Simulation summary

A sheet of ScSb3Se4Te2 (+1% uniaxial strain in its plane, at right angles to a shortest lattice vector) was studied in DFT (r2SCAN) (remark: doubtful), where its electron affinity equals 4.76 eV. A sheet of Pt3S2Te2Se2 (+2% biaxial strain in its plane) was studied in DFT (r2SCAN), where its electron affinity equals 4.39 eV. A nanosheet of Sn4Se3Te (same cell size and shape as Ge4Se3Te) was studied in DFT (LDA) (remark: doubtful: the cells may differ in a second way, such as a distortion that only some of them made, so their differences needn't come from the stated change), where its electron affinity equals 3.72 eV. Within DFT (r2SCAN), a sheet of GeBiSbS4 (remark: doubtful) is found to have an electron affinity of 5.90 eV. Within DFT (LDA), a nanosheet of Sb2S3 (uniaxial Δa/a0 = -1.6%, with a the shortest lattice vector) is found to have an electron affinity of 4.28 eV. A nanosheet of Ge2SSe3 was studied in rSCAN (remark: doubtful), where its electron affinity equals 5.92 eV. A nanosheet of Ge2SeTe was studied in hybrid DFT (HSE06) (remark: doubtful), where its electron affinity equals 3.37 eV. A nanosheet of Pb4Se3Te was studied in DFT-PBEsol (remark: doubtful), where its electron affinity equals 3.34 eV. Within SCAN, a nanosheet of Ga2InTeSe2 (uniaxially strained in-plane by +2%, normal to a shortest lattice vector) (remark: doubtful) is found to have an electron affinity of 4.01 eV. Within hybrid DFT (HSE06), a nanosheet of InI3 is found to have an electron affinity of 4.20 eV. Within DFT (LDA), a nanosheet of Pt2SSe3 (remark: doubtful) is found to have an electron affinity of 4.83 eV. Within hybrid DFT (HSE06), a nanosheet of SnGeS4 is found to have an electron affinity of 5.30 eV. Within DFT (r2SCAN), a nanosheet of Sb4S3Se3 (+2% in-plane biaxial strain) (remark: doubtful) is found to have an electron affinity of 4.58 eV. Within DFT (LDA), a sheet of CdBr2 (-1% uniaxial strain in its plane, at right angles to a shortest lattice vector) is found to have an electron affinity of 4.09 eV. A nanosheet of Sn2GeSe6 (-1% in-plane biaxial strain) was studied in DFT-PBEsol, where its electron affinity equals 5.39 eV. A nanosheet of As2Te3 was studied in DFT (r2SCAN), where its electron affinity equals 4.21 eV. A nanosheet of Sn3S4Se2 was studied in DFT (LDA), where its electron affinity equals 5.54 eV. A sheet of GeBiSbTe4 (+1.2% biaxial strain in its plane) was studied in hybrid DFT (HSE06) (remark: doubtful), where its electron affinity equals 5.01 eV. A nanosheet of ScSbSe3 (+0.8% in-plane biaxial strain) was studied in hybrid DFT (HSE06) (remark: doubtful), where its electron affinity equals 5.05 eV. A nanosheet of MgCl2 (-0.5% in-plane biaxial strain) was studied in DFT (LDA), where its electron affinity equals 2.24 eV. A nanosheet of C3NH5Br was studied in SCAN, where its electron affinity equals 2.54 eV. Within hybrid DFT (HSE06), a nanosheet of Bi2O2ClBr (-1% in-plane biaxial strain) (remark: doubtful) is found to have an electron affinity of 4.44 eV. A nanosheet of InSiTe3 (+1.5% in-plane biaxial strain) was studied in TASK, where its electron affinity equals 4.14 eV. Within PBE0@PBE, a sheet of Sb2Te3 is found to have an electron affinity of 3.76 eV. Within DFT (r2SCAN), a nanosheet of MoWS3Se (uniaxially strained in-plane by -1%, normal to a shortest lattice vector) (remark: doubtful) is found to have an electron affinity of 4.33 eV. A nanosheet of As2Se3 (-1.2% in-plane biaxial strain) was studied in DFT (r2SCAN), where its electron affinity equals 4.29 eV. Within DFT (LDA), a sheet of Ga4TeSeS2 (+1.5% uniaxial strain along a shortest lattice vector, other dimensions held) (remark: doubtful) is found to have an electron affinity of 4.36 eV. A sheet of CrPS4 was studied in DFT (r2SCAN), where its electron affinity equals 4.82 eV. Within DFT (LDA), a sheet of WMoO6 (+1.6% biaxial strain in its plane) (remark: doubtful) is found to have an electron affinity of 6.81 eV. Within DFT (r2SCAN), a nanosheet of WSSe (remark: doubtful) is found to have an electron affinity of 4.18 eV. Within hybrid DFT (HSE06), a sheet of CrOCl (+1% uniaxial strain in its plane, at right angles to a shortest lattice vector, other dimensions held) is found to have an electron affinity of 4.32 eV. Within hybrid DFT (HSE06), a sheet of TiSn3Se8 (+1.5% uniaxial strain in its plane, at right angles to a shortest lattice vector, other dimensions held) is found to have an electron affinity of 5.74 eV.